Ga3AlSiO8 in Cm, F substituting for O (site 2 of 8), 1 in 16 by r2SCAN+D3(BJ) → energy of substitution 2.0 eV
TiSn3S4Se4 in Pm, Bi substituting for Sn (site 3 of 3), 1 in 6 by rVV10 → energy of substitution 0.9 eV
Zr₃TiS₈, As_S (next to 1 Ti and 2 Zr) in a sheet, 1 of 24 replaced by DFT (LDA) → work function φ 6.4 eV
MoNi₅(10-10) surface in No. 189, 7.5 Å thick by DFT-r2SCAN → DOS within ~0.2 eV of E_F 1.153 states/eV per atom
ZrMoAl₆ in No. 123, Hf_Zr, 1 of 4 replaced by r2SCAN+SOC → energy of substitution 0.3 eV
In₄SbSe₃(100) surface in No. 139, 14.7 Å thick by r2SCAN+D3(BJ) → DOS within ~0.2 eV of E_F 0.340 states/eV per atom
HfNbTe₄ in No. 164, Ta_Nb, 1 of 4 replaced by rVV10 → DOS within ~0.4 eV of E_F 0.492 states/eV per atom
InGa₂As₃ in No. 25, neutral V_Ga (site 3 of 3), 24 atoms per supercell, pure elements as reference by DFT-r2SCAN (remark: doubtful) → defect formation enthalpy ΔH_f 3.5 eV